Calculated properties

With DFT-PBEsol, we obtain for the PtPdTe4 (001) surface [P21/c] (10.0 Å film) a surface energy γ of 0.4 J/m^2.
Calculations on the (11-20) surface of Al2GaP2As [P3m1] (5.9 Å film) with DFT-PBEsol yield a surface energy γ of 0.9 J/m^2.
With DFT-PBEsol, we obtain for the (111) surface plane of purple gold (Al2Au) (13.9 Å film) a surface energy γ of 1.2 J/m^2.
Calculations on the FeSi-type CoSi (001) surface (6.6 Å film) with DFT-PBEsol yield a surface energy γ of 2.2 J/m^2.
Calculations on the HfO2 (001) surface [Pbca] (5.0 Å film) with DFT-PBEsol yield a surface energy γ of 1.7 J/m^2.
Calculations on the (10-10) surface of Si2CGe [P63mc] (11.8 Å film) with SevenNet-0 (machine-learned potential) yield a surface energy γ of 0.4 J/m^2.
Calculations on the trirutile MgSb2O6 (100) surface (4.7 Å film) with DFT-PBE (remark: doubtful: it includes the strain energy of another functional's geometry) yield a surface energy γ of 1.1 J/m^2.
Calculations on the (10-10) surface of wurtzite ZnO [P63mc] (11.2 Å film) with PW91 yield a surface energy γ of 1.1 J/m^2.
Calculations on the (100) surface of IrCo2Pt [I-4m2] (7.3 Å film) with DFT-PBEsol yield a surface energy γ of 2.8 J/m^2.
Calculations on the MoAl12 (001) surface [Im-3] (3.8 Å film) with PET-OMAD-S (machine-learned potential) yield a surface energy γ of 1.4 J/m^2.
With PBE+D3, we obtain for the thortveitite-type In2Si2O7 (110) surface (5.2 Å film) (remark: doubtful: it includes the strain energy of another functional's geometry) a surface energy γ of 1.2 J/m^2.
With DFT-PBEsol, we obtain for the (110) surface of Li2MgTl [Fm-3m] (9.4 Å film) a surface energy γ of 0.7 J/m^2.